When LiLa2AuO2Te2 (P-4m2, tetragonal) is calculated with hybrid DFT (HSE06), the calculated largest Eg near the Fermi energy is 2.015 eV and the calculated electronic gap between occupied and empty levels is 2.015 eV.
When Si substituting for Ge in CdGeO3 perovskite (Pnma) (1 in 8) is calculated with r2SCAN+rVV10, the calculated largest Eg near the Fermi energy is 2.120 eV and the calculated electronic gap between occupied and empty levels is 2.120 eV.
Experimentally, undoped TiS3 (P21/m) has a band gap of 1.3 eV. We ran HSE06+D3(BJ) on substitutional La on the Ti site in TiS3 (P21/m, monoclinic) (1 of 8 replaced) and found that its calculated largest Eg near the Fermi energy is 0.809 eV, its calculated electronic gap between occupied and empty levels is 0.425 eV, its net spin magnetization integrated over the cell is 1 μ_B and its maximum site-projected spin moment is 0.092 μ_B.
In the lab, undoped Zr3N4 (cubic (c-Zr3N4), I-43d) shows a band gap of 1.6 eV. When substitutional Cu on the Zr site in cubic Zr3N4 (with 8.33% copper) is calculated with DFT (PBEsol), the calculated largest Eg near the Fermi energy is 0.583 eV and the calculated electronic gap between occupied and empty levels is 0.000 eV.
We ran hybrid DFT (HSE06) on S substituting for O (2-fold site) in Al5N3O3 (Pmm2) (1 in 12) and found that its calculated largest Eg near the Fermi energy is 3.857 eV and its calculated electronic gap between occupied and empty levels is 3.857 eV.
We ran DD-r2SCANH on substitutional Ir on the In site in CrVO4-type InVO4 (1 of 6 replaced) and found that its calculated largest Eg near the Fermi energy is 4.188 eV and its calculated electronic gap between occupied and empty levels is 4.188 eV.
We ran DFT (r2SCAN) on a neutral vacant Ag site (site 1 of 2) in MgAg2MnO4 (P2/m, monoclinic) (32 atoms per supercell) and found that its calculated largest Eg near the Fermi energy is 0.717 eV and its calculated electronic gap between occupied and empty levels is 0.000 eV.
When substitutional Co on the Al site (site 1 of 3) in Cu3GaAl2Se6 (C2, monoclinic) (1 of 8 replaced) is calculated with hybrid DFT (HSE06), the calculated largest Eg near the Fermi energy is 1.677 eV, the calculated electronic gap between occupied and empty levels is 0.000 eV, the net spin magnetization integrated over the cell is 2 μ_B and the maximum site-projected spin moment is 2.513 μ_B.
When neutral W on the Mo site (site 1 of 2) in ordered W0.25Mo0.75Se2 (Imm2, orthorhombic) (24 atoms per supercell) is calculated with GFN1-xTB (tight binding) (remark: doubtful: it relaxed to a cell whose proportions differ from the given one's by over 8%), the calculated largest Eg near the Fermi energy is 1.045 eV and the calculated electronic gap between occupied and empty levels is 1.045 eV.
Experimentally, undoped LaF3 (P-3c1) has a band gap of 9.7 eV. We ran CAM-B3LYP on substitutional Zr on the La site in LaF3 (P63/m, hexagonal) (1 of 12 replaced) and found that its calculated largest Eg near the Fermi energy is 7.588 eV, its calculated electronic gap between occupied and empty levels is 5.393 eV, its net spin magnetization integrated over the cell is 1 μ_B and its maximum site-projected spin moment is 0.775 μ_B.
Measurements on Mg3V2O8 (Cmce) find an optical gap of 3.85 eV (fundamental absorption boundary, optical absorption). When Mg3V2O8 (Cmce, orthorhombic) is calculated with PBEsol+U, the calculated largest Eg near the Fermi energy is 3.611 eV and the calculated electronic gap between occupied and empty levels is 3.611 eV.
When substitutional As on the Te site (next to 1 Cd and 3 Zn) in ordered Cd0.5Zn0.5Te (P3m1, trigonal) (1 of 18 replaced) is calculated with SOGGA11, the calculated largest Eg near the Fermi energy is 1.478 eV and the calculated electronic gap between occupied and empty levels is 0.000 eV.